Formula & Space group & Functional & Result & measured \\
\hline
YP$_3$O$_9$ (yttrium metaphosphate) & Cc, No. 9 & r2SCAN0 & E$_f$ -2.80 eV atom⁻¹ & - \\
MoIr$_3$ & P6$_3$/mmc, No. 194 & r²SCAN & theoretical density 19.42 g/cm3; energy above the convex hull of competing phases -68 meV/atom; energy of cohesion 7.11 eV atom⁻¹; N(E$_F$) 0.53 per eV per atom & - \\
Cu2MoSe4 & I-42m & HSE & calculated band-gap energy 1.53 eV & - \\
RaVHO$_2$ & P4/mmm, No. 123 & r2SCAN+U+rVV10 & mean atomic volume 13.1 Å^3/atom & - \\
WCl$_4$ (tungsten tetrachloride) & C2/m, No. 12 & r²SCAN & theoretical density 4.36 g/cm3; energy above the convex hull of competing phases -22 meV/atom; energy of cohesion 3.68 eV atom⁻¹ & density = 4.624 g/cm³ (298 K), cohesive energy = 3.76 eV per atom (heats of formation) \\
CsCr$_3$OS$_4$ & C2/m, No. 12 & r²SCAN & theoretical density 3.79 g/cm3; energy of cohesion 4.21 eV atom⁻¹ & - \\
SrCuScTe$_3$ & Cmcm, No. 63 & r2SCAN+rVV10 & mean atomic volume 27.5 Å^3/atom & - \\
YAuAl$_3$ & I4mm, No. 107 & GGA-PBE & calculated band-gap energy 0.00 eV & - \\
MgZrN2 & R-3m & HSE & calculated band-gap energy 2.04 eV & - \\
LaGeRuO$_6$ & P$\bar{3}$1m, No. 162 & r²SCAN & mean atomic volume 13.0 Å^3/atom & - \\
P$_2$O$_2$NH$_7$ & P1, No. 1 & r2SCAN+D4 & theoretical density 1.51 g/cm3; energy above the convex hull of competing phases 106 meV/atom & - \\
CoO$_2$ (cobalt dioxide) & I4/m, No. 87 & r²SCAN & theoretical density 4.86 g/cm3; energy of cohesion 4.56 eV atom⁻¹ & - \\